Calculated properties

When the reaction Si-O + H2S → Si-SH + H-O of one molecule with one Si-O bond in amorphous-phase SiO2 (at one typical 1.62 Å bond of the attacked SiO4 unit, leaving O shared by 2 Si with a bond angle of 142°, product-state values) is calculated with r2SCAN+rVV10 (remark: a learned potential made the glass), the distance between the attacked Si and the leaving O is 2.54 Å, the Si···S separation of the attacked centre and the guest molecule's S is 2.14 Å, the distance between the S of the molecule and the transferred H is 3.34 Å and the interatomic distance between the departing O and the migrating H is 0.97 Å.
We ran r2SCAN+rVV10 on the reaction Si-O + HCl → Si-Cl + H-O of one molecule with one Si-O bond in porous OSG (SiCOH) with CH3/Si = 2/3 (Si27C18O45H54 cell) (state: product, site: one bond picked for low ETS, r = 1.64 Å, attacked Si coordination: 3 O + 1 C, leaving O coordination: 2 Si at 133° to the bond) (remark: the glass is a bond-switching model) and found that its distance between the attacked Si and the leaving O is 3.16 Å, its Si···Cl separation of the attacked centre and the guest molecule's Cl is 2.08 Å, its distance between the Cl of the molecule and the transferred H is 2.24 Å and its interatomic distance between the departing O and the migrating H is 0.97 Å.